[In(H$_{2}$O)$_{6}$]³⁺(aq) + C$_{3}$H$_{2}$O$_{4}$²⁻(aq) ⇌ [In(C$_{3}$H$_{2}$O$_{4}$)(H$_{2}$O)$_{4}$]⁺(aq) + 2 H$_{2}$O, ligand, in any protonation state: malonate | LC-ωPBE-D3(BJ)/SMD//B3LYP-D4 with no outer waters (remark: the same calculation in ωB97M-V/SMD missed its lab check; the method's mean absolute error on like measurements is 8.8 log units) | log10 of the association constant at 25 °C: 21.0
the aqueous equilibrium [Zn(C2H4NO2)(H2O)4]⁺ + C2H4NO2⁻ ⇌ [Zn(C2H4NO2)2(H2O)2] + 2 H2O, ligand, in any protonation state: glycinate | PBE0-D3(BJ)/SMD//B3LYP-D4 with 12 explicit outer waters (remark: the same calculation in ωB97M-V/SMD missed its lab check; the method's mean absolute error on like measurements is 2.2 log units) | log10 of the association constant at 25 °C: 4.8
the aqueous equilibrium [SnF(H2O)3]⁺ + F⁻ ⇌ [SnF2(H2O)] + 2 H2O | DLPNO-CCSD(T)/CBS//B3LYP-D4 plus ωB97M-V/SMD solvation with no outer waters (remark: the same calculation in ωB97M-V/SMD missed its lab check; the method's mean absolute error on like measurements is 9.5 log units) | log10 of the association constant at 25 °C: 21.8
the aqueous equilibrium [PdCl3(H2O)]⁻ + Cl⁻ ⇌ [PdCl4]²⁻ + H2O | ωB97M-V/SMD//B3LYP-D4 with no outer waters (remark: this method missed its lab check; the method's mean absolute error on like measurements is 8.1 log units) | log10 of the association constant at 25 °C: 4.8 | standard Gibbs energy of reaction (Δ$_{r}$G°) at 25 °C: -27.5 kJ/mol
aqueous-phase ligand exchange [Mn(HO$_{2}$)(H$_{2}$O)$_{5}$]²⁺ + HO$_{2}$⁻ → [Mn(HO$_{2}$)$_{2}$(H$_{2}$O)$_{4}$]⁺ + H$_{2}$O, ligand, in any protonation state: peroxide | PBE0-D3(BJ)/SMD//B3LYP-D4 with 12 explicit outer waters (remark: the same calculation in ωB97M-V/SMD missed its lab check; the method's mean absolute error on like measurements is 2.2 log units; spin-contaminated) | log10 of the association constant at 25 °C: 7.5
formation of [Fe(C$_{2}$H$_{7}$O$_{7}$P$_{2}$)(OH)(H$_{2}$O)$_{4}$]⁺ and H$_{2}$O from [Fe(H$_{2}$O)$_{6}$]³⁺ and C$_{2}$H$_{6}$O$_{7}$P$_{2}$²⁻ in aqueous solution, ligand, in any protonation state: 1-hydroxyethane-1,1-diphosphonate | PBE0-D3(BJ)/SMD//B3LYP-D4 with no outer waters (remark: the same calculation in ωB97M-V/SMD missed its lab check; the method's mean absolute error on like measurements is 8.8 log units) | log10 of the association constant at 25 °C: 25.8
[Ga(H$_{2}$O)$_{6}$]³⁺ + C$_{3}$H$_{3}$N$_{2}$⁻ ⇌ [Ga(C$_{3}$H$_{4}$N$_{2}$)(OH)(H$_{2}$O)$_{4}$]²⁺ + H$_{2}$O in water, ligand, in any protonation state: pyrazole | LC-ωPBE-D3(BJ)/SMD//B3LYP-D4 with no outer waters (remark: the same calculation in ωB97M-V/SMD missed its lab check; the method's mean absolute error on like measurements is 8.8 log units) | log10 of the association constant at 25 °C: 28.3
complex formation step C$_{3}$H$_{3}$NS + [In(H$_{2}$O)$_{6}$]³⁺ ⇌ [In(C$_{3}$H$_{3}$NS)(H$_{2}$O)$_{5}$]³⁺ + H$_{2}$O in aqueous medium, ligand, in any protonation state: thiazole | ωB97M-V/SMD//B3LYP-D4 with 12 explicit outer waters (remark: this method missed its lab check; the method's mean absolute error on like measurements is 1.8 log units) | log10 of the association constant at 25 °C: 1.6 | standard Gibbs energy of reaction (Δ$_{r}$G°) at 25 °C: -9.4 kJ/mol
solution equilibrium [In(C$_{2}$H$_{8}$N$_{2}$)(H$_{2}$O)$_{4}$]^3+ + C$_{2}$H$_{8}$N$_{2}$ <=> [In(C$_{2}$H$_{8}$N$_{2}$)$_{2}$(H$_{2}$O)$_{2}$]^3+ + 2 H$_{2}$O with water as the solvent, ligand, in any protonation state: ethylenediamine | ωB97M-V/SMD//B3LYP-D4 with no outer waters (remark: this method missed its lab check; the method's mean absolute error on like measurements is 8.1 log units) | log10 of the association constant at 25 °C: 15.1 | standard Gibbs energy of reaction (Δ$_{r}$G°) at 25 °C: -86.2 kJ/mol
[Zn(H$_{2}$O)$_{6}$]²⁺ + C$_{3}$H$_{6}$NO$_{2}$⁻ = [Zn(C$_{3}$H$_{6}$NO$_{2}$)(H$_{2}$O)$_{4}$]⁺ + 2 H$_{2}$O (aqueous), ligand, in any protonation state: L-alaninate | ωB97M-V/SMD//B3LYP-D4 with 12 explicit outer waters plus a DLPNO-CCSD(T) correction found without them (remark: the same calculation in ωB97M-V/SMD missed its lab check; the method's mean absolute error on like measurements is 2.3 log units) | log10 of the association constant at 25 °C: 8.7
C$_{3}$H$_{4}$N$_{2}$ binding to [Ni(H$_{2}$O)$_{6}$]²⁺ in water (giving [Ni(C$_{3}$H$_{4}$N$_{2}$)(H$_{2}$O)$_{5}$]²⁺ + H$_{2}$O), ligand, in any protonation state: imidazole | LC-ωPBE-D3(BJ)/SMD//B3LYP-D4 with no outer waters (remark: the same calculation in ωB97M-V/SMD missed its lab check; the method's mean absolute error on like measurements is 8.8 log units) | log10 of the association constant at 25 °C: 7.0
[Ga(H$_{2}$O)$_{6}$]³⁺(aq) + C$_{4}$H$_{4}$O$_{5}$²⁻(aq) ⇌ [Ga(C$_{4}$H$_{4}$O$_{5}$)(H$_{2}$O)$_{3}$]⁺(aq) + 3 H$_{2}$O, ligand, in any protonation state: L-malate | r²SCAN-D4/SMD//B3LYP-D4 with 12 explicit outer waters (remark: the same calculation in ωB97M-V/SMD missed its lab check; the method's mean absolute error on like measurements is 1.9 log units) | log10 of the association constant at 25 °C: 8.7
aqueous-phase ligand substitution [FeF$_{2}$(H$_{2}$O)$_{4}$] + F⁻ → [FeF$_{3}$(H$_{2}$O)$_{2}$]⁻ + 2 H$_{2}$O | ωB97M-V/SMD//B3LYP-D4 with no outer waters (remark: this method missed its lab check; the method's mean absolute error on like measurements is 8.1 log units) | log10 of the association constant at 25 °C: 7.5 | standard Gibbs energy of reaction (Δ$_{r}$G°) at 25 °C: -42.7 kJ/mol
aqueous-phase ligand exchange [Fe(C$_{2}$H$_{3}$O$_{2}$)(H$_{2}$O)$_{5}$]²⁺ + C$_{2}$H$_{3}$O$_{2}$⁻ → [Fe(C$_{2}$H$_{3}$O$_{2}$)$_{2}$(H$_{2}$O)$_{4}$]⁺ + H$_{2}$O, ligand, in any protonation state: acetate | ωB97M-V/C-PCM//B3LYP-D4 with no outer waters (remark: the same calculation in ωB97M-V/SMD missed its lab check) | log10 of the association constant at 25 °C: 19.2
aqueous-phase ligand exchange [Ni(H$_{2}$O)$_{6}$]²⁺ + C$_{6}$H$_{5}$O⁻ → [Ni(C$_{6}$H$_{5}$O)(H$_{2}$O)$_{5}$]⁺ + H$_{2}$O, ligand, in any protonation state: phenolate | r²SCAN-D4/SMD//B3LYP-D4 with no outer waters (remark: the same calculation in ωB97M-V/SMD missed its lab check; the method's mean absolute error on like measurements is 8.8 log units) | log10 of the association constant at 25 °C: 8.2
substitution of H$_{2}$O in [Fe(H$_{2}$O)$_{6}$]²⁺ by F⁻ to give [FeF(H$_{2}$O)$_{5}$]⁺ in water | r²SCAN-D4/SMD//B3LYP-D4 with 12 explicit outer waters (remark: the same calculation in ωB97M-V/SMD missed its lab check; the method's mean absolute error on like measurements is 1.9 log units) | log10 of the association constant at 25 °C: 4.5